migration of the C atom deeper into tetragonal WSi2 at its Si-terminated (112) surface, C coverage 1.2 atoms/nm², from the most stable surface site to the most stable subsurface site up to 2.15 Å deep; rev-vdW-DF2 + harmonic transition-state theory (remark: not checked against measurements; a lower route may have been missed); log₁₀ rate constant (s⁻¹) at 200 °C: 1.4; log₁₀ rate constant (s⁻¹) at 300 °C: 3.5; log₁₀ rate constant (s⁻¹) at 400 °C: 4.9
NiSi (space group Pnma, no. 62), bound N–vacancy pair, with the vacancy on the Si site,, N coordinated by 2 Si and 2 Ni, one Ni displaced from its lattice site onto the Si sublattice; r²SCAN+rVV10 on rescaled r²SCAN geometries (remark: not checked against measurements); interstitial N–vacancy binding energy without zero-point correction (positive = attractive): 0.73 eV; vacancy trap binding energy for the nitrogen interstitial (attraction positive, r2SCAN ZPVE included): 0.73 eV